With r²SCAN+D3(BJ), we obtain for Y5PdIn4 [No. 123] a calculated band-gap energy of 0.00 eV. Calculations on PdNiGeSi (100) [No. 31] (10.0 Å film) with PET-OMat-S (machine-learned potential) yield a surface energy of 1.19 J m⁻². Calculations on tantalum-site sodium in TaV2 Laves phase [No. 227] (1 in 8) with DFT-HSE06 (remark: doubtful) yield a density of states within about 0.4 eV of the Fermi energy of 0.660 states/eV per atom. With SCAN+rVV10, we obtain for a neutral tellurium vacancy (next to 2 Nb and 1 Re) in NbReS2Te2 [No. 44] (36-atom cell, from the pure elements) (remark: doubtful: it includes the strain energy of another functional's geometry) an E_form of 1.86 eV. Calculations on Ba2HfNbO6 [I4/mmm] with vdW-DF-C09 yield a density of states within about 0.4 eV of the Fermi energy of 0.235 states/eV per atom. Calculations on RuZn3 (100) [No. 139] (7.4 Å film) with DFT (LDA) yield a WF of 4.08 eV. Calculations on chlorine-site sulfur in SrH4O2Cl2 [No. 15] (1 in 8) with r²SCAN+D3(BJ) yield a ΔE_sub of 3.26 eV. With DFT-PBEsol, we obtain for the (10-10) surface of Eu [P63/mmc] (9.9 Å film) a mean NN distance of 3.719 Å, a film thickness (nucleus to nucleus) of 7.775 Å and a shortest nearest-neighbor distance of 3.683 Å. With DFT-r2SCAN, we obtain for Mn2Fe2Pt4Ni5 [No. 8] a ΔEf of -0.28 eV atom⁻¹. With DFT-PBEsol, we obtain for the (001) surface of MgSnGe2O6 [C2/c] (10.7 Å film) a surface energy of 0.69 J m⁻². Calculations on In2Al5GaTe4S4 [Cm] with r²SCAN+D3(BJ) yield a ΔEf of -0.60 eV atom⁻¹. With GAM, we obtain for Ta6VFe (100) [No. 139] (8.9 Å film) (remark: doubtful: it includes the strain energy of another functional's geometry) a surface energy of 3.07 J m⁻². With DFT-r2SCAN, we obtain for a neutral zinc vacancy in SrMg8Zn4 [No. 12] (26-atom cell) a mean outward NN displacement Δr around the defect of 0.011 Å and a maximum host-atom displacement of 0.061 Å. Calculations on MgMnCu2S4 (100) [No. 121] (5.3 Å film) with r²SCAN+rVV10 yield a magnetization M of 0.38 Bohr magnetons per atom. With PBEsol+D3, we obtain for BaB6 (110) [No. 221] (12.0 Å film) (remark: doubtful: it includes the strain energy of another functional's geometry) a surface energy of 3.03 J m⁻². With r²SCAN+SOC, we obtain for the (100) surface of Ag3Al [C2/m] (6.0 Å film) a density of states within about 0.2 eV of the Fermi energy of 0.328 states/eV per atom. With DFT-PBEsol, we obtain for the (010) surface of BeHg5Te6 [Cm] (20.2 Å film) a calculated lowest direct bandgap of 0.361 eV. With DFT-PBEsol, we obtain for a neutral nickel vacancy (site 2 of 2) in CaNi2RuO6 [No. 146] (40-atom cell) (remark: doubtful: the cell isn't fully relaxed) a density of states within about 0.4 eV of the Fermi energy of 0.516 states/eV per atom, a spin polarization near EF of 8.60 %, a cell spin magnetic moment of 7.787 μ_B and a maximum local spin moment of 1.169 μ_B. Calculations on Ca2AlGa7 [C222] with MS-PBEl yield a density of states within about 0.4 eV of the Fermi energy of 0.251 states/eV per atom. With DFT-PBEsol, we obtain for vanadium-site cobalt in Zr3VN4 [No. 166] (1 in 4) (remark: doubtful) a density of states within about 0.4 eV of the Fermi energy of 0.445 states/eV per atom, a cell spin magnetic moment of 4.845 μ_B and a maximum local spin moment of 2.075 μ_B. With DFT-HSE06, we obtain for calcium-site barium in Ca2SnO4 [No. 55] (1 in 8) a calculated largest eigenvalue gap in the neighborhood of the Fermi level of 4.210 eV and a calculated energy separation between the highest filled and lowest empty states of 4.210 eV. In experiments on undoped Ca2SnO4 (Pbam), the band gap is 5.05 eV. With BLYP, we obtain for the (101) surface of SrAl2Te4 [P4/nbm] (7.7 Å film) an electron affinity (EA) of 3.30 eV. With DFT-PBEsol, we obtain for GaAlN2 (100) [No. 29] (13.6 Å film) a surface energy of 2.06 J m⁻². Calculations on the (001) surface of BaIr4Si4 [I4/m] (8.2 Å film) with DFT (LDA) (remark: doubtful: it includes the strain energy of another functional's geometry) yield a surface energy of 1.98 J m⁻².